Computed values

At the rVV10 level, the hafnium gold chloride HfAuCl6 (space group P-1, no. 2) shows a density of states within about 0.2 eV of the Fermi level of 0.602 states/eV per atom, a shear modulus (Hill average) of 11.87 GPa, a Young's modulus (Hill average) of 30.96 GPa and a Poisson's ratio (Hill average) of 0.304.
According to GGA-PBEsol, the lanthanum cobalt iridium germanide LaCoIrGe2 (space group I-4m2, no. 119) has a density of states within about 0.2 eV of the Fermi level of 0.544 states/eV per atom, a shear modulus (Hill average) of 75.47 GPa, a Young's modulus (Hill average) of 190.9 GPa, an elastic constant C11 of 226.6 GPa, an elastic constant C12 of 96.23 GPa and an elastic constant C13 of 98.41 GPa.
At the GGA-PBEsol level, the Ta-V-W compound Ta3V2W (space group Cmmm, no. 65) shows a density of states within about 0.2 eV of the Fermi level of 1.287 states/eV per atom, a shear modulus (Hill average) of 70.93 GPa, a Young's modulus (Hill average) of 192.1 GPa, a Poisson's ratio (Hill average) of 0.354, a longitudinal speed of sound in a polycrystal of 4.652 km/s and a transverse speed of sound in a polycrystal of 2.211 km/s.
At the HSE12s+SOC level, the Ru-Cu-Ni compound Ru2CuNi (space group Pmm2, no. 25) (on the lattice of Ru2PtNi) shows a density of states within about 0.2 eV of the Fermi level of 0.707 states/eV per atom and a mean Fermi velocity of 3.032 10⁵ m/s.